Calculated properties

Within HSE06+D3(BJ), ordered PtSSe₀.₅Te₀.₅ (P2₁/m, no. 11) (P = 2 GPa) is found to have a calculated energy gap of 0.00 eV.